Computed values

## LiCr2O4 in C2/c
a test of r2SCAN+U's magnetic order (no splitting calculated) results
mean altermagnetic splitting in HSE06: 0.000 eV

## PbS2Sn in Pmn2_1, orthorhombic
optB86b-vdW results
formation energy: -0.54 eV per atom

## MnRuOs3 in Cmcm
r2SCAN results
largest atomic moment: 3.25 μB
magnetisation: 0.00 T
size of the spin polarisation at Fermi level: 0.0 %
lead of parallel spins over the best other order: -258 meV per magnetic atom

## Cu3MnFeS4 in I-42m
r2SCAN results
magnetic moment: 0.00 μB per atom

## AuLiS2 in P-1, triclinic
r2SCAN results
theoretical least direct gap: 0.78 eV

## Al(SeO3)Br·6H2O in R3
r2SCAN+rVV10 results
theoretical least direct gap: 5.85 eV

## AlLiO2 in C2/m, monoclinic
r2SCAN results
bulk modulus: 173 GPa

## Cr2O6Re in P4_2/mnm, tetragonal
r2SCAN+U results
density: 6.94 g/cm³

## matlockite ClFPb
r2SCAN+rVV10 results
magnetic moment: 0.00 μB per atom

## Ir2P2Sr in P3_121, trigonal
PBE results
magnetic moment: 0.00 μB per atom

## ClGa4La3 in I4/mcm, tetragonal
r2SCAN results
formation energy: -1.15 eV per atom

## F6LiMn2 in P4_2nm, tetragonal
r2SCAN+U results
largest atomic moment: 4.14 μB
magnetisation: 0.00 T
lead of parallel spins over the best other order: -12.3 meV per magnetic atom